First-principles data

Q: What does r²SCAN give for interstitial B paired with Al substituting for Mo in molybdenum (Im3̄m, cubic) (108-site supercell, 2.21 Å apart, sharing 4 host neighbours, B beside 5 Mo)?
A: The excess relaxation volume of the pair over the two separated defects combined is 0.2 Å^3, the greatest distance moved by a host atom is 0.40 Å, the net Bader charge of aluminum is 1.27 e, the shortest Al-Mo interatomic distance is 2.76 Å, the distance of the aluminum atom from its nominal lattice position is 0.01 Å and the net Bader charge of boron is -1.25 e.

Q: What does r²SCAN give for the N_i–N_i defect pair in rhodium metal (Fm3̄m, cubic) (108-site supercell, 2.88 Å apart, sharing 2 host neighbours, each N beside 6 Rh)?
A: The excess relaxation volume of the pair over the two separated defects combined is -0.1 Å^3, the greatest distance moved by a host atom is 0.14 Å, the net Bader charge of nitrogen is -0.88 e and the shortest N-Rh interatomic distance is 1.97 Å.

Q: What does r²SCAN give for the Al_Ru–Ti_Ru defect pair in ruthenium metal (P6₃/mmc, hexagonal) (96-site supercell, 2.79 Å apart, on lattice sites 2.71 Å apart, sharing 4 host neighbours)?
A: The excess relaxation volume of the pair over the two separated defects combined is 0.2 Å^3, the greatest distance moved by a host atom is 0.04 Å, the net Bader charge of aluminum is 1.92 e, the shortest Al-Ru interatomic distance is 2.64 Å, the distance of the aluminum atom from its nominal lattice position is 0.06 Å and the net Bader charge of titanium is 1.41 e.

Q: What does r²SCAN give for the Ta_Cu–S_Cu defect pair in copper (Fm3̄m, cubic) (108-site supercell, 5.06 Å apart, on lattice sites 5.05 Å apart, sharing 1 host neighbour)?
A: The excess relaxation volume of the pair over the two separated defects combined is 0.0 Å^3, the greatest distance moved by a host atom is 0.07 Å, the net Bader charge of tantalum is 1.17 e, the shortest Ta-Cu interatomic distance is 2.58 Å, the distance of the tantalum atom from its nominal lattice position is 0.01 Å and the net Bader charge of sulfur is -0.76 e.

Q: What does r²SCAN give for interstitial O paired with Ti substituting for Nb in niobium metal (Im3̄m, cubic) (108-site supercell, 2.15 Å apart, sharing 4 host neighbours, O beside 5 Nb)?
A: The excess relaxation volume of the pair over the two separated defects combined is -0.2 Å^3, the greatest distance moved by a host atom is 0.41 Å, the net Bader charge of titanium is 1.02 e, the shortest Ti-Nb interatomic distance is 2.89 Å, the distance of the titanium atom from its nominal lattice position is 0.16 Å and the net Bader charge of oxygen is -1.39 e.